First-principles data

## In6Al3GaP10 in Pm
HSE06 results
remark: doubtful: it includes the strain energy of another functional's geometry
formation energy referenced to the R3m phases of In3Al2P5 and In3Ga2P5: 0.166 meV atom⁻¹

## In3AlGaP5 in Pm
AM05 results
remark: doubtful: it includes the strain energy of another functional's geometry
formation energy referenced to the R3m phases of In3Al2P5 and In3Ga2P5: 0.694 meV atom⁻¹